Calculated properties

Q: What does HSE06 hybrid DFT give for Cu2CdGeSeS3 (space group Cm)?
A: The average volume per atom is 20.9 Å³/atom.

Task: estimate the r2SCAN meta-GGA result for the (001) surface of Ba7Bi3O2 (space group I4/mmm).
Answer: adsorption energy E_ads of H at the r2SCAN level -1.13 eV

Q: What does r2SCAN meta-GGA give for Rh4Sc5Si10 (space group #127)?
A: The average volume per atom is 16.2 Å³/atom.

Task: estimate the r²SCAN+U result for VGdO3 (space group #62).
Answer: average volume per atom 11.5 Å³/atom